r²SCAN+rVV10 predicts that substitutional F on the Se site in cristobalite-like GeSe2 in I-42d has a distance between F and its nearest neighbor Ge in the -3 charge state of 1.78 angstrom and a distance of the F atom from the lattice site, charge -3 of 1.13 angstrom.